LuAgV4O12 (P-1) by r2SCAN+D3(BJ) (remark: doubtful) → harmonic mean of the directional hole effective masses 7.169 m_0
Bi2Te2Se, sheet, +2% biaxial strain in its plane by GGA-PBE → harmonic mean of the directional hole effective masses 0.567 m_0, elastic strain energy 5.444 meV per atom, mean in-plane 2D stress (positive = tensile) 1.299 N/m
trigonal K1.5Na0.5SeO4, uniaxial strain ∥ [1-100]: -3% by LDA (remark: doubtful) → harmonic mean of the directional hole effective masses 3.049 m_0
LaYH6O6 (P-6), (0001)-plane biaxial strain: -1.2% by GGA-PBEsol → harmonic mean of the directional hole effective masses 0.979 m_0, elastic strain energy 1.008 meV per atom, mean in-plane stress σ∥ (positive = tensile) -1.416 GPa
In4Ga4SSe7 (Pm), +1.2% uniaxial strain along [010] by PBE+D3(BJ) → harmonic mean of the directional hole effective masses 0.140 m_0, elastic strain energy 0.721 meV per atom, uniaxial stress σ (positive in tension) 0.776 GPa
NiMgTi2O6 (R3) by GGA-PBEsol (remark: doubtful) → harmonic mean of the directional hole effective masses 2.212 m_0
ordered PbZr0.5Ti0.5O3 (P4/mmm), pressurized to 12 GPa by r²SCAN → harmonic mean of the directional hole effective masses 0.436 m_0
hawleyite (CdS) by GLLB-SC → harmonic mean of the directional hole effective masses 0.380 m_0 [lab value: CdS (wurtzite, P63mc): hole mass = 0.8 m_e]
ZrSiO4 (C2) by GGA-PBE (remark: doubtful) → harmonic mean of the directional hole effective masses 2.325 m_0
ordered Cd0.2Zn0.8S (R3m), uniaxial strain ∥ [0001]: +2% by LDA → harmonic mean of the directional hole effective masses 0.519 m_0
SnPbZrTiO6 (Imm2) by optB88-vdW → harmonic mean of the directional hole effective masses 0.604 m_0
Mg2ZnO3 (P-3m1), uniaxial strain ∥ [0001]: +1% by GGA-PBE → harmonic mean of the directional hole effective masses 1.080 m_0, elastic strain energy 0.796 meV per atom, uniaxial stress σ (positive in tension) 2.841 GPa
Ti3SiO8 (P2/m), -3.6% biaxial (001) strain at constant perpendicular cell length by GFN1-xTB (tight binding) → harmonic mean of the directional hole effective masses 0.962 m_0, elastic strain energy 32.62 meV per atom, mean in-plane stress σ∥ (positive = tensile) -17.04 GPa
sinoite (Si2N2O), uniaxial strain ∥ [100]: +1% by LDA → harmonic mean of the directional hole effective masses 1.997 m_0
ordered Hf0.5Ti0.5O2 (P2_1/c), [001]–[010] shear strain: +6.75% by GGA-PBEsol → harmonic mean of the directional hole effective masses 2.948 m_0
ZrSnHf2Si4O16 (Immm), (001)-plane biaxial strain: -3.6% by r2SCAN+D3(BJ)-ATM → harmonic mean of the directional hole effective masses 1.575 m_0, elastic strain energy 42.83 meV per atom, mean in-plane stress σ∥ (positive = tensile) -19.55 GPa
ordered Ba0.5Sr0.5TiO3 (Pm) by vdW-DF-C09 (remark: doubtful) → harmonic mean of the directional hole effective masses 1.129 m_0
BN, sheet by revPBE+D3(BJ) → harmonic mean of the directional hole effective masses 0.646 m_0
GeSi13 (R3m) by GGA-PBE → harmonic mean of the directional hole effective masses 0.222 m_0
InSc3O6 (Cm), (010)-plane biaxial strain: +2.4% by GGA-PBE (remark: doubtful) → harmonic mean of the directional hole effective masses 3.136 m_0
Sr2ZrSi2O8 (P4bm) by GGA-PBE (remark: doubtful) → harmonic mean of the directional hole effective masses 4.042 m_0
Li2TiGeO5 (P4/nmm) by GGA-PBEsol → harmonic mean of the directional hole effective masses 1.512 m_0
Pb2BiTaO6 (Pmm2), pressurized to 6 GPa by rev-vdW-DF2 → harmonic mean of the directional hole effective masses 0.605 m_0
KScTi2O6 (Amm2) by r²SCAN → harmonic mean of the directional hole effective masses 1.603 m_0
ordered SrZr0.25Ti0.75O3 (Pmmm), pressurized to 2 GPa by GGA-PBEsol → harmonic mean of the directional hole effective masses 1.250 m_0
BePdF6 (R-3), (0001)-plane biaxial strain: -2.4% by GGA-PBE → harmonic mean of the directional hole effective masses 3.295 m_0, elastic strain energy 4.480 meV per atom, mean in-plane stress σ∥ (positive = tensile) -2.237 GPa
Zn2Ge2AsP3 (C2), at 4.5 GPa by PBE+D3 → harmonic mean of the directional hole effective masses 0.195 m_0
TaNbO5 (P2/m), (100)-plane biaxial strain: -1% by r²SCAN → harmonic mean of the directional hole effective masses 1.689 m_0, elastic strain energy 2.857 meV per atom, mean in-plane stress σ∥ (positive = tensile) -3.387 GPa
ScYAl2O6 (P-3m1), at 10 GPa by GGA-PBEsol → harmonic mean of the directional hole effective masses 1.136 m_0
PbGeO2 (Cm) by LDA (remark: doubtful) → harmonic mean of the directional hole effective masses 2.240 m_0
NaScSe2O6 (Pnma), [010]–[100] shear strain: +4.5% by GGA-PBEsol (remark: doubtful: the cell isn't fully relaxed) → harmonic mean of the directional hole effective masses 1.847 m_0, elastic strain energy -0.664 meV per atom, σ_shear 0.550 GPa
ordered Sn0.2Ge0.1Si0.7 (Cm), (010)-plane biaxial strain: +1% by GLLB-SC → harmonic mean of the directional hole effective masses 0.173 m_0